Within SOGGA, Mg2Zn2S3Se in P3m1 (+2% uniaxial strain along [11-20]) is found to have an average electronic part of the relative permittivity of 5.340 and a direction-averaged n(0) of 2.311.
Cs2NaAlBr6 in Fm-3m was studied in PET-OMat-S (machine-learned potential), where its K_0 equals 16 GPa.
Within TASK, Li2InGaSe4 in I-4 is found to have a hole effective mass (harmonic mean over directions) of 0.648 m_0.
monoclinic SnCd5S2Te4 in Cm (on the lattice of SnGe5S2Te4) was studied in PBEsol (remark: without LO-TO splitting), where its highest optical phonon frequency at Γ equals 194 cm⁻¹.